DFT results

Crystal  Space group  Method  Result
C₆H₄Cl₂CoN₂  Pnma, orthorhombic  r²SCAN+rVV10  formation energy -0.14 eV/atom
Rb2TaI8  C2/m  r²SCAN+rVV10  electrons per atom (filled shells, Rb 4p) 6.0; band centre from the Fermi level (filled shells, Rb 4p) -11.50 eV; electrons per atom (filled shells, Ta 5d) 3.6; electrons per atom (filled shells, I 5p) 5.3; band centre from the Fermi level (filled shells, I 5p) -2.79 eV